AlRe2 in I4/mmm, Al-on-Re antisite by PBEsol + dilute-defect thermodynamics (remark: not checked against measurements) => low-temperature effective formation energy at exact stoichiometry 1.39 eV
AlCu in C2/m, vacancy on the Cu sublattice, Cu sublattice 4i, first neighbor Al, first-neighbor distance 2.49 Å, cell choice β = 125° by r2SCAN + dilute-defect thermodynamics (remark: not checked against measurements) => low-temperature effective formation energy at exact stoichiometry 0.44 eV